DFT-HSE06 predicts that Li<sub>5</sub>AtCl<sub>4</sub> [P3m1, no. 156] has a calculated E<sub>gap</sub> of 3.21 eV.
DFT-HSE06 predicts that Rb<sub>2</sub>LiCmCl<sub>6</sub> [Fm-3m, no. 225] has a calculated E<sub>gap</sub> of 6.15 eV.